| Formula | Space group | Case | Theory | Remark | Result |
|---|---|---|---|---|---|
| Br-adsorbed Ir(111) (θ = 1.3 Br/nm², initially adsorbate-free surface) | - | reaction HBr(g) → Br(surface) + 1/2 H2(g), 0.76 nm² cell | RPBE//r2SCAN+rVV10 | r2SCAN+rVV10 missed its lab check | cumulative average reaction energy up to this coverage, starting from zero -0.77 eV |
| *CH₃CH(CH)NC(CH₃)NCH(CH)CH₃ + *O → *CH₃CH(C)NC(CH₃)NCH(CH)CH₃ + *OH on Co(0001) | - | - | rev-vdW-DF2 | not checked against measurements | reaction energy E_rxn, non-interacting separate adsorbates 0.22 eV |
| MoOCl₄* → MoOCl₃* + Cl* on Mo(321) precovered with 10.8 H/nm² | - | 1.11 nm² cell | harmonic transition-state theory on rev-vdW-DF2 | this method missed its lab check on clean surfaces' barriers; it may split as it lands; may be too fast, as any rise to the separated fragments isn't counted | log10 of the forward rate coefficient in s⁻¹ at 200 °C 12.6; log10 of the forward rate coefficient in s⁻¹ at 300 °C 12.6; log10 of the forward rate coefficient in s⁻¹ at 400 °C 12.6 |
| amorphous InGaZnO4 (cooled at 270 K/ps) | - | Ga atom (bonded to 4 O; to 5 O without the defect; 2.31 Å from the defect) at an O vacancy holding one H (charge -1; as H on metal; the missing O was bonded to 1 In, 1 Ga and 1 Zn; nearest metals Zn at 1.6 Å, In at 2.0 Å, Ga at 2.5 Å, Zn at 3.1 Å and Zn at 3.5 Å) | r²SCAN | such values missed their lab check; a learned potential made the glass; it may ionize in a larger cell; metals trap two of the electrons, and in HSE06 such forms are almost never as stable as charge +1; includes a lasting rearrangement of the glass | NQCC C_Q for Ga-71 25.8 MHz; EFG asymmetry parameter η 0.53 |
| a free-standing (001) film of 6 cation layers cut from polar orthorhombic (Pca21) ZrO2 | - | polar axis c, with 1 × (NH2⁻ added on the positive face and H⁺ added on the negative face) per 27 Å² cell | r2SCAN+rVV10 | not checked against measurements; sensitive to the arrangement of H | vacuum level difference between the polar faces (positive minus negative) -1.36 eV |
| polar orthorhombic (Pca21) HfO2 with Al on 6.25% of the cation sites and compensating vacancies on 1.56% of the O sites | - | stress-free, one quasi-random Hf30Al2O63 cell, uniform polarization reversal with the polar and spacer layers swapping roles | HSE06 on r2SCAN+rVV10 geometries | not checked against measurements; may be too low, as this method's own top may lie elsewhere; another path to the same state is lower | switching barrier E_b 38.7 meV per formula unit |
| amorphous In-Ga-Zn oxide (In:Ga:Zn = 5:1:3) | - | O atom (bonded to 2 In, 1 Ga and 1 Zn; 2.80 Å from the defect) at an O vacancy (charge 0; the missing O was bonded to 2 In and 1 Zn; nearest metals In at 1.4 Å, In at 2.1 Å, Zn at 2.2 Å, In at 3.2 Å and Zn at 3.3 Å) | r²SCAN | not checked against measurements; a learned potential made the glass; with the core hole its sign may differ | initial-state O 1s core-level shift (CLS) from the mean O binding energy in the defect-free film 0.07 eV; initial-state ΔBE(O 1s) vs. the same atom without the defect 0.05 eV |
| bare Pt(111) versus amorphous SiO2 with 4.1 OH per nm² | - | initial uptake of tricarbonyl(trimethylenemethane)ruthenium after the inhibitor (dimethylamino)trimethylsilane (100 Pa; a layer with a one-molecule gap in each cell wherever it stays), precursor at 10 Pa | transition-state theory on optB88-vdW//r2SCAN+rVV10 (no better than guessing on published processes) | r2SCAN+rVV10 missed its lab check on sticking probabilities; first steps on ideal surfaces, not a film's selectivity; one patch of a glass that a learned potential made; the reference surface relaxed to a lower form; the slab has a lower form; this approach missed its lab check on selectivity; uptake on Pt(111) may be too high; uptake on SiO2 is rough | log10 of the uptake selectivity for Pt(111) over SiO₂ (ratio of rates) at 150 °C 15.8 |
| surface reaction Mo(NH)(OH)Cl(ads) → Mo(OH)Cl(ads) + NH(ads) on Mo/N-terminated β-Mo₂N(001) | - | - | r2SCAN+rVV10//rev-vdW-DF2 | this method puts whole depositions too far uphill | reaction energy E_rxn, non-interacting separate adsorbates 0.17 eV |
| alpha-Al2O3 | R-3c | Mo on Al's site, neutral, 3 unpaired electrons | r²SCAN | - | separation between the molybdenum atom and each of its 3 nearest oxygen atoms 2.03 Å; spring constant along the Mo–O axis for each of the 3 nearest O atoms 12.8 eV/Å²; distance from Mo to each of its 4th through 6th closest O neighbors 2.09 Å; Mo–O stretching force constant for the 4th to 6th nearest O atoms 9.1 eV/Å² |
| beta-N₄Si₃ | - | lead substituting for silicon, charge 0, atom: N with 3 Si at 1.76 Å, 2.9 Å from the defect | HSE06 ΔSCF on r2SCAN geometries | such values missed their lab check | nitrogen 1s core-electron binding energy minus its value at the same site in the defect-free lattice 0.30 eV; N 1s binding energy minus its site-averaged value in the defect-free lattice 0.41 eV |
| reaction Ru(dmbd)* → Ru* + dmbd* on Al-terminated RuAl(100) | - | dmbd: 2,3-dimethylbutadiene | rev-vdW-DF2 | DFT didn't follow the whole path | Ru-C bond length in the transition state (breaking bond) 2.26 Å; magnitude of the imaginary frequency at the transition state in the rigid-slab approximation 77 1/cm; total net Bader charge of the adsorbed species in the TS geometry -2.98 e; ΔZPE‡ (forward) -0.13 eV |
| amorphous In-Ga mixed oxide with a molar In-to-Ga ratio of 1:2 | - | O atom (bonded to 3 Ga; 1.79 Å from the defect) at an O vacancy holding two H (charge +2; as one H on metal and a hydroxyl; the missing O was bonded to 1 In and 2 Ga; nearest metals Ga at 1.8 Å, In at 2.1 Å, Ga at 2.2 Å, In at 3.3 Å and Ga at 3.6 Å) | HSE06 on r2SCAN geometries | such values missed their lab check; a learned potential made the glass; the structure isn't a minimum in HSE06 | ¹⁷O quadrupolar coupling constant C_Q -4.47 MHz |
| methylated amorphous SiO2 (a model of SiOCH), with 2.8 Si-CH3 and 1.4 OH per nm² | - | reaction AsH3 → AsH2* + H* (with the H going to the surface's O, opening one of the surface's Si-O bonds), 1.45 nm² cell, gas at 10 Pa | transition-state theory on HSE06-D3(BJ)//r2SCAN+rVV10 | r2SCAN+rVV10 missed its lab check on sticking probabilities; a lower path may exist; one patch of a glass that a learned potential made; the slab may have a lower form; with estimated vibrations | log k (base 10, k in s⁻¹) for the surface reaction from the adsorbed state at 250 °C -14.0 |
| gas-phase reaction Si(NMe2)3(O2CH) → SiH(NMe2)3 + CO2 | - | - | ωB97M-V//PBE0-D3(BJ) | not checked against measurements | ΔH_rxn at 298 K 96.2 kJ mol⁻¹; ΔG_rxn at 298 K and 1 bar 53 kJ mol⁻¹; ΔG_rxn at 500 K and 1 bar 23 kJ mol⁻¹; ΔG_rxn at 700 K and 1 bar -7 kJ mol⁻¹ |
| aqueous species FeCl₆³⁻ | - | octahedral, sextet | ωB97M-V/SMD//B3LYP-D4 with no outer waters | - | Fe charge in Knizia's intrinsic atomic orbital scheme 1.65 e; IAO atomic charge averaged over the Cl ligands -0.77 e; net spin population (α − β) on Fe 4.21 |
| S substituting for Si at the coincidence interface of Si-terminated CoSi2(111) with Ta-terminated WC-type TaN(0001) | - | one solute atom per 0.86 nm², matched at 7:12 surface cells, rotated by 10.9°, TaN strained by -2.2% and -2.2% | GGA-PBEsol | not checked against measurements; an idealized interface, with no sites tried inside the TaN | solute binding energy at the most stable site relative to a substitutional site in bulk CoSi₂, negative if bound -0.99 eV |
| R-stacked bilayer MoSe₂ sliding from the AbA BcB to the AbA CaC configuration | - | at -2% biaxial strain, sites lettered from the bottom, anions in capitals | optB86b-vdW | not checked against measurements; sensitive to the choice of valence shells | formation energy of a shear domain wall within the FK model 0.936 eV/nm; line energy of a tensile domain wall in the Frenkel-Kontorova model 1.488 eV/nm; width of a tensile domain wall in the Frenkel–Kontorova model 6.60 nm |
| monoclinic HfO₂ | No. 14 | scandium substituting for hafnium, charge -1, no free-carrier scattering, 1e20 defects/cm³ | HSE06 (partly with r2SCAN force constants) + T-matrix and Boltzmann transport | the same calculation in r2SCAN missed its lab check on dopants that give free carriers; the host's anharmonic force constants fit less well than usual | average defect scattering rate of 1.5 THz phonons from mass contrast alone 0.57 ns⁻¹; average defect scattering rate of 2 THz phonons from mass contrast alone 1.8 ns⁻¹; average defect scattering rate of 3 THz phonons from mass contrast alone 11 ns⁻¹; average defect scattering rate of 4 THz phonons from mass contrast alone 35 ns⁻¹; average defect scattering rate of 6 THz phonons from mass contrast alone 49 ns⁻¹; average defect scattering rate of 8 THz phonons from mass contrast alone 25 ns⁻¹ |
| amorphous mixed oxide of indium, gallium and zinc in the atomic proportions 2:1:1 | - | O atom (bonded to 1 In, 1 Ga and 1 Zn; 3.34 Å from the defect) at interstitial H (charge +1; as a hydroxyl; nearest metals Zn at 2.3 Å, Ga at 2.4 Å, Zn at 2.9 Å, Zn at 3.0 Å and In at 3.0 Å) | LAK on r2SCAN geometries | such values missed their lab check; a learned potential made the glass; the structure isn't a minimum in HSE06 | ¹⁷O quadrupolar coupling constant C_Q 4.97 MHz |
| Pca2₁ ZrO₂ with 25% Ce on the cation sites | - | stress-free, one quasi-random Zr24Ce8O64 cell, uniform polarization reversal through the tetragonal structure | r2SCAN+rVV10 | not checked against measurements; the polar phase is strongly distorted | end-point energy difference of the switching path (final minus initial) at fixed dopant arrangement -3.5 meV per formula unit; half of the polarisation reversal 2P_s along the c-axis 36.0 μC/cm2 |
| aluminum–sulfur neutral-atom pair in isolation | - | lowest electronic state found, spin-unrestricted | scalar-relativistic ωB97M-V | unlike r2SCAN's | net number of unpaired electrons at 0.3 Å 3 |
| 4H-SiC | P63mc | interstitial N, 4H polytype, charge 0, spin 1/2, about Cs symmetry, nucleus: Si with 4 C at 1.85 to 1.89 Å, 4.4 Å from the atom with the most spin, mean of 2 alike | r2SCAN on HSE06 geometries | the isotropic part lacks core polarization | isotropic ²⁹Si hyperfine parameter A_iso -14.4 MHz; b(²⁹Si) (A∥ = a + 2b) -1.48 MHz |
| the gas-phase dissociative electron attachment e⁻ + CrO2Cl2 → CrOCl2⁻ + O | - | - | ωB97M-V//ωB97X-D3(BJ) | not checked against measurements; unsure, as CCSD(T) disagrees; the double hybrid and the other functionals disagree | 0 K thermochemical threshold energy 0.30 eV |
| CaSn | No. 63 | r2SCAN structure, axes c < a < b | r2SCAN + SOC + Boltzmann transport with a constant mean free path | the same calculation in r2SCAN missed its lab check; a component's sign depends on the scattering that is assumed | ordinary low-field Hall coefficient R_H for B ∥ a at 295 K (negative for electrons) -18.0 ×10⁻¹⁰ m³/C; 295 K ordinary Hall coeff. (low field, B along b, − for electrons, + for holes) 0.150 ×10⁻¹⁰ m³/C; low-field ordinary Hall coefficient R_H at 295 K for B ∥ c -4.16 ×10⁻¹⁰ m³/C; ordinary Hall coefficient R_0 in the weak-field limit at 295 K, averaged over directions (negative for electron-like carriers) -7.35 ×10⁻¹⁰ m³/C |
| amorphous In-Ga-Zn oxide (In:Ga:Zn = 5:1:6) | - | O atom (neighbours Zn at 1.96 Å (which has 4 O), Zn at 1.99 Å (4 O), In at 2.05 Å (5 O); 3.53 Å from the defect) at an O vacancy (charge 0; the missing O was bonded to 2 In and 1 Ga; nearest metals Ga at 1.5 Å, In at 1.8 Å, Zn at 3.2 Å, In at 3.3 Å and Zn at 3.4 Å) | LAK ΔSCF on r2SCAN geometries | not checked against measurements; a learned potential made the glass; includes a lasting rearrangement of the glass | O 1s chemical shift in binding energy, referenced to the average of all O sites in the defect-free film -0.36 eV |
| an isolated pair of neutral He and V atoms | - | lowest electronic state found, classical scattering by the repulsive part of the potential, by centre-of-mass energy | scalar-relativistic ωB97M-V | not checked against measurements | σ_MT(E = 100 eV) 1.23 Å²; σ_MT(E = 300 eV) 0.571 Å²; σ_MT(E = 1000 eV) 0.217 Å²; σ_MT(E = 3000 eV) 0.0698 Å² |
| Ca-Hf co-doped wurtzite GaN with 8.33% Ca and 8.33% Hf on the cation sites | - | (0001) film at +2% biaxial strain, one quasi-random Ga40Ca4Hf4N48 cell, single domain | r²SCAN | not checked against measurements | piezoelectric coefficient e33 1.43 C/m²; piezoelectric coefficient e31 -0.26 C/m²; piezoelectric coefficient e15 -0.17 C/m²; e31,f -0.79 C/m² |
| wurtzite GaN | P63mc | Na on Ga's site, charge 0, spin 1, about Cs symmetry, nucleus: Na with 4 N at 2.18 to 2.25 Å, part of the defect, 2.25 Å from the atom with the most spin | DD-PBE0 on HSE06 geometries | the isotropic part lacks core polarization | isotropic hyperfine constant A_iso of ²³Na -15.8 MHz; anisotropic ²³Na hyperfine constant b (A∥ = a + 2b) -5.42 MHz |
| tetragonal (P42/nmc) HfO2 with Y on 6.25% of the cation sites and Nb on 6.25% of the cation sites | - | clamped to the polar phase's (001) plane at 0% biaxial strain, in its own lowest orientation, one quasi-random Hf28Y2Nb2O64 cell | LDA | not checked against measurements; the tetragonal cell is distorted, and is tetragonal only on average | average high-frequency dielectric constant ε_∞ 5.23 |
| polar orthorhombic (Pca21) ZrO2 with Ba on 3.12% of the cation sites and compensating vacancies on 1.56% of the O sites | - | (001) film at +1% biaxial strain, one quasi-random Zr31BaO63 cell, single domain, axis 1 the long one and 3 along the polarization as counted from fluorite | r²SCAN | not checked against measurements | substrate-clamped piezoelectric constant d33,f in the out-of-plane direction -5.12 pm/V |
| gaseous NbEtF4 | - | name: ethyltetrafluoroniobium | ωB97M-V without VV10//ωB97X-D3(BJ) | - | permanent dipole moment (PDM) 2.14 D |